orthorhombic Al$_{3}$Pd$_{5}$ (space group Pbam, No. 55), r2SCAN-relaxed structure, c < a < b by HSE06 hybrid DFT → ρλ along the a axis at constant λ 19.5 ×10⁻¹⁶ Ω m², ρλ along the b axis at constant λ 18.5 ×10⁻¹⁶ Ω m², ρλ along the c axis at constant λ 15.6 ×10⁻¹⁶ Ω m², resistivity times electron mean free path (same λ for all states, from the directional mean of the conductivity) 17.7 ×10⁻¹⁶ Ω m²
otherwise H-covered Si(001)-2×1, with its top two layers of Ge, reaction B2H6(g) → BH3* + BH3(g) (dissociative adsorption) at the two atoms of one dimer (bare Ge and bare Ge), A = 2.36 nm² per surface cell by rev-vdW-DF2//r2SCAN+rVV10 (remark: not checked against measurements) → binding energy before reaction (negative if bound) -0.32 eV, E$_{rxn}$ (separated products vs. separated reactants) 0.84 eV
NH$_{2}$/NH-terminated a-Si$_{3}$N$_{4}$ (4.3 NH$_{2}$ nm⁻², 4.3 NH nm⁻²), C atom (in C6MoO6; bonded to O and Mo; 4.0 Å above the adsorbate-free surface's top heavy atom) of reacted Mo(CO)6 (turned into C6H2MoNO6 (with NH2 from the slab, on Si)), 0.86 nm⁻² coverage by PBEsol ΔSCF on r2SCAN+rVV10 geometries (remark: its lab check passed, but had no case like this; one small patch, and a learned potential made the glass; the surface is metastable, as it has a lower form; other products may be lower) → C 1s XPS binding energy referred to the vacuum level of the surface before adsorption and calibrated to a single measured peak 290.40 eV
amorphous mixed oxide of indium, gallium and zinc in the atomic proportions 1:1:2, O atom (bonded to 1 In and 3 Zn; 3.92 Å from the defect) at interstitial H (charge -1; as a hydroxyl; nearest metals Zn at 2.4 Å, Zn at 2.5 Å, Zn at 2.6 Å, In at 2.8 Å and Zn at 3.1 Å) by HSE06 on r2SCAN geometries (remark: such values missed their lab check; a learned potential made the glass; it may ionize in a larger cell; metals trap two of the electrons, and in HSE06 such forms are almost never as stable as charge +1; the sign means little, as η is near 1) → ¹⁷O C_Q 2.78 MHz
bare W(110), HfCl4 adsorbed on a full inhibitor layer of butanoic acid (bound by nPrCOOH → C4H7O* + O* + ½ H2; 4.0 per nm²), less one molecule per cell,, 1.48 nm² cell by optB88-vdW//r2SCAN+rVV10 (remark: not checked against measurements) → energy change on adsorption of the intact molecule (negative if bound) -1.97 eV
gaseous Si(CF3)F2, name: difluoro(trifluoromethyl)silicon by binary-encounter-Bethe (BEB) theory on Hartree-Fock orbitals with an ωB97M-V threshold (remark: not checked against measurements) → total electron ionization cross section at 100 eV 8.11 Å², total electron ionization cross section at 200 eV 7.56 Å², total electron ionization cross section at 500 eV 5.06 Å², total electron ionization cross section at 1000 eV 3.24 Å²
orthorhombic antipolar HfO$_{2}$ (space group No. 61, Pbca) containing samarium on 12.5% of its cation sites and charge-balancing oxygen vacancies on 3.12% of its O sites, fully relaxed, single Hf$_{28}$Sm$_{4}$O$_{62}$ SQS by r2SCAN+rVV10 (remark: not checked against measurements) → pseudocubic short-axis length 5.067 Å, middle pseudocubic lattice parameter 5.127 Å, length of the longest pseudocubic cell edge 5.233 Å
Ir(111)-(2×2)-O (θ = 1/4, fcc sites), surface O atom (bonded to H and 2 Ir; donating an H bond to Br; 0.4 Å above the adsorbate-free surface's top heavy atom) beside reacted HBr (split into Br (on Ir) and H (on O)), 0.98 nm⁻² coverage by PBEsol ΔSCF on r2SCAN+rVV10 geometries (remark: other products may be lower) → O 1s core-electron binding energy (CEBE) from E$_{F}$ on a scale anchored to one measured line 530.67 eV
low-density a-InGaZnO$_{4}$ model with ρ = 5.24 g·cm⁻³, 9 non-hydroxyl O atoms (those within 4 Å of the defect) at interstitial H (charge +1; as a hydroxyl; nearest metals In at 2.6 Å, In at 2.7 Å, In at 2.7 Å, Zn at 2.7 Å and Zn at 3.6 Å) by r2SCAN meta-GGA (remark: not checked against measurements; a learned potential made the glass; without the cell's charged background, about 0.2 eV higher per unit of positive charge) → mean initial-state ΔE$_{B}$(O 1s) relative to the same atoms with no defect 0.21 eV
cubic elemental silicon (Si) (space group Fd$\bar{3}$m, No. 227), As substituting for Si at the 30° Shockley partial, Burgers vector 1/6⟨112⟩, line along ⟨110⟩, glide plane (111), core structure: glide set, with its core atoms paired along the line, one defect per 15.4 Å of line by r2SCAN meta-GGA (remark: this method missed its lab check) → defect–dislocation interaction energy, attraction counted as positive, Fermi energy 0.14 eV above the valence band edge 0.11 eV, defect–dislocation interaction energy, attraction counted as positive, Fermi energy 0.73 eV above the valence band edge 0.11 eV
reaction Mo(PF3)6* → Mo(PF3)5* + PF3* on Si-terminated tetragonal MoSi2(112) precovered with 15.7 Si per nm², in-plane cell area 1.65 nm² by rev-vdW-DF2 (remark: the surface itself rearranges; the layer rearranges into a lower form than its reference; the search may have missed a lower arrangement of the layer; the layer is metastable) → d$_{TS}$(Mo-P), breaking bond 3.40 Å, rigid-slab imaginary frequency at the first-order saddle point, given as a positive number 49 cm-1, net QTAIM charge on the adsorbate in the transition state -0.34 e, ZPE correction to the forward barrier -0.05 eV
amorphous mixed oxide of indium, gallium and zinc in the atomic proportions 1:3:6, O atom (bonded to 1 Ga and 2 Zn; 3.25 Å from the defect) at an O vacancy holding one H (charge -1; as H on metal; the missing O was bonded to 1 In and 2 Zn; nearest metals Zn at 1.8 Å, In at 2.1 Å, Zn at 2.8 Å, Zn at 2.8 Å and Zn at 3.0 Å) by r2SCAN meta-GGA (remark: not checked against measurements; a learned potential made the glass; it may ionize in a larger cell; metals trap two of the electrons, and in HSE06 such forms are almost never as stable as charge +1; without the cell's charged background, about 0.2 eV higher per unit of positive charge; with the core hole its sign may differ) → O 1s BE shift (initial state only) vs. mean O BE of the defect-free film -0.31 eV, defect-induced initial-state shift in the O 1s binding energy of the same atom -0.06 eV
gas-phase ligand exchange Ru(CH3)Cp(CO)2 + AlH3 → RuHCp(CO)2 + AlH2(CH3) by transition-state theory with Eckart tunneling on ωB97M-V//ωB97X-D3(BJ) (remark: not checked against measurements) → log10 per-collision reaction probability (HPL, 100 °C) -15.9, log10 per-collision reaction probability (HPL, 200 °C) -13.5, log10 per-collision reaction probability (HPL, 300 °C) -11.9, log10 per-collision reaction probability (HPL, 400 °C) -10.7
C-type yttrium(III) oxide, barium atom occupying an yttrium lattice site (BaY), 8a site, CN = 6 (O), d$_{avg}$ = 2.28 Å by DD-RSH-CAM (remark: a charge may not be stable; this method missed its lab check on levels) → ZPL (e⁻ capture at q = 0) 5.10 eV, lattice relaxation energy for electron capture by the 0 charge state 1.33 eV, mean energy of the phonons coupled to electron capture by a center of charge 0 49 meV, lower-bound estimate of the Huang–Rhys parameter S for electron trapping in charge state 0 27.3, classical CC-diagram barrier to nonradiative electron trapping by a defect of charge 0 2.68 eV, luminescence band maximum for radiative capture of an electron by the defect with charge 0 3.77 eV
rhombohedral Bi2Te3 (space group R-3m), B on Te's site, on the 6c site with 3 Bi + 2 Te neighbours at a mean 3.36 Å, with the pure elements as reservoirs by rev-vdW-DF2 with HSE06 band edges (remark: not checked against measurements) → defect formation energy at mid-gap 3.93 eV, thermodynamically stable charge state at E$_{F}$ = E$_{VBM}$ + E$_{g}$/2 -1 e
bare C54-TiSi2(001), surface Ti atom (bonded to 8 Si, and to C of the adsorbate; level with the adsorbate-free surface's top heavy atom) beside reacted octafluorocyclobutane (split into F (on Ti), C4F5 (on Ti) and 2 × F (on Si and Ti)), coverage 0.64 per nm² by r2SCAN ΔSCF on r2SCAN+rVV10 geometries (remark: its lab check passed, but had no case like this; the thin slab distorts; the surface is metastable, as it has a lower form; other products may be lower) → XPS chemical shift of Ti 2p3/2 from the substrate component 0.57 eV, Ti 2p3/2 initial-state shift vs. the substrate line 0.79 eV, final-state component of the Ti 2p3/2 CLS (referenced to the substrate line) -0.22 eV